Calculated properties

Formula, Symmetry, System, Functional, Remark, Result
Zn₃InAlO₆, #160, "biaxial ε∥ = -1%, (0001) plane", PBEsol, -, lattice constant a 3.221 Å; lattice constant c 41.73 Å; density 5.767 g/cm³; mean distance to the nearest neighbour 1.950 Å; shortest distance from Zn to its first shell of neighbours 1.957 Å; longest distance from Zn to its first shell of neighbours 1.976 Å
MoReSe4, -, "sheet, +2% biaxial strain in its plane", PBE, -, calculated band gap 0.0 eV
ordered In₀.₂₅Ga₀.₇₅P, #8, -, GW (G0W0@PBE), -, calculated smallest direct gap 2.018 eV
ordered Ge₀.₂₅Si₀.₇₅O₂, #12, "biaxial ε∥ = +3%, (100) plane", PBE, -, calculated smallest direct gap 2.969 eV
ZrMo₂O₈, -, "2D sheet, uniaxial strain of +0.8% in the sheet plane, transverse to the shortest primitive vector", PBEsol, -, electron affinity 5.5 eV
Li₂IrFeO₄, #166, P = 6 GPa, PBE, "doubtful: the run may have ended in a false, metastable or unconverged electronic or spin state", density of states within about 0.2 eV of the Fermi level 0.939 states/eV per atom; spin polarisation near the Fermi level 10.83 %; largest spin moment on one atom 2.002 μB
ordered WS₁.₇₅Se₀.₂₅, #156, "biaxial ε∥ = +1.6%, (0001) plane", PBE+D3(BJ), -, strain normal to the (0001) plane -0.514 %
TiO₂(B), #12, "biaxial ε∥ = -1.5%, (001) plane", rigid-ion Morse (force field), doubtful: it relaxed to a cell whose proportions differ from the given one's by over 8%, "energy relative to the unstrained cell 6.243 meV/atom; mean in-plane stress, positive in tension -5.630 GPa"